First-principles data

crystal, space group, case, theory, remark, specific surface energy [J m-2]
(100) Cd₃Zn₂Se₂Te₃ surface, No. 44, 4.3 Å thick film, PBEsol+D3(BJ), doubtful: it includes the strain energy of another functional's geometry, 0.44
(110) MgTaNi₂ surface, No. 123, 6.5 Å thick film, DFT-PBEsol, -, 1.85
(001) Ag₂Cu surface, No. 129, 11.1 Å thick film, DFT-r2SCAN, -, 1.02
(100) Sc₃SiN surface, No. 127, 12.1 Å thick film, DFT (LDA), doubtful: it includes the strain energy of another functional's geometry, 1.67
(101) Rh₅Pd surface, No. 123, 10.4 Å thick film, HSE12s, doubtful: it includes the strain energy of another functional's geometry, 2.28
(10-10) Fe₂PtNi surface, No. 166, 4.5 Å thick film, PET-OMat-S (machine-learned potential), -, 1.95
(11-20) NbMoN₂ surface, No. 194, 4.3 Å thick film, DFT-r2SCAN, -, 2.86
(100) BeAg₂SnS₄ surface, No. 121, 5.2 Å thick film, mBEEF, doubtful: it includes the strain energy of another functional's geometry, 0.59
(010) Ca₃Zn₂As₄ surface, No. 12, 8.2 Å thick film, MS-B86bl, doubtful: it includes the strain energy of another functional's geometry, 0.77
(100) LaCuS₂ surface, No. 62, 21.5 Å thick film, vdW-DF-C09, doubtful: it includes the strain energy of another functional's geometry, 0.68
(100) Au₂Ag₃Zn₆ surface, No. 12, 12.5 Å thick film, WC, doubtful: it includes the strain energy of another functional's geometry, 1.09
(001) tin sesquiselenide surface, No. 62, 21.4 Å thick film, optB86b-vdW, doubtful: it includes the strain energy of another functional's geometry, 0.23
Mg5Pt6In, Immm, "(001) surface, 6.3 Å film", DFT (LDA), doubtful: it includes the strain energy of another functional's geometry, 1.88
Nb4V2C3, P31m, "(10-10) surface, 18.2 Å film", DFT-r2SCAN, -, 3.18
(110) FeCo₃Ga₂ surface, No. 123, 8.0 Å thick film, DFT-PBEsol, -, 2.00
(11-20) Mn₂AuC surface, No. 166, 4.3 Å thick film, MACE-MPA-0 (machine-learned potential), -, 1.88